First-principles data

With DFT-r2SCAN, we obtain for Co2TiZrSb2 in #115 a lattice constant a of 4.218 Å, a lattice constant c of 5.968 Å, a density of 7.826 g/cm³ and a mean distance to the nearest neighbour of 2.575 Å.
Calculations on Mo4S5Se3 in #156 (biaxially strained by -1% in the (0001) plane) with rev-vdW-DF2 yield a hole mass (harmonic mean over directions) of 1.511 m_e, an energy relative to the unstrained cell of 3.177 meV/atom and a mean in-plane stress, positive in tension of -2.578 GPa.
Calculations on SnAlCo3S2 in #166 with MS2 yield a theoretical smallest direct gap of 0.744 eV.
Calculations on TiSiO4 in #65 with DFT-PBE yield a lattice constant a of 6.296 Å, a lattice constant b of 6.360 Å, a lattice constant c of 2.805 Å, a density of 4.138 g/cm³, a mean distance to the nearest neighbour of 1.840 Å and a shortest distance from O to its first shell of neighbours of 1.820 Å.
With MACE-MPA-0 (machine-learned potential), we obtain for Al4Pd3Ag3La2 in #38 a lowest optical phonon at the zone centre (negative if imaginary) of 53.33 cm⁻¹.
With TPSS, we obtain for NiRh5 in #187 a theoretical band gap of 0.00 eV.
With DFT (LDA), we obtain for CuLi2AgS2 in #187 (at 4 GPa) a volume of 14.1 Å³/atom.
With r2SCAN+SOC, we obtain for TlAgTe in #62 a theoretical smallest direct gap of 0.726 eV.
With DFT-PBEsol, we obtain for BaSr2Ti3O9 in Cmmm a theoretical band gap of 1.81 eV.
With DFT (LDA), we obtain for trigonal Se in P3221 (+4.5% shear strain between [1-100] and [0001]) an energy relative to the unstrained cell of 6.453 meV/atom and a shear stress of 1.910 GPa.
With B3LYP+D3(BJ), we obtain for NbNaO2S in #123 (at 5 GPa) a theoretical band gap of 2.07 eV.
Calculations on PbHf2SiO8 in #119 with MACE-MPA-0 (machine-learned potential) (remark: without LO-TO splitting) yield a top optical phonon of 897 cm-1.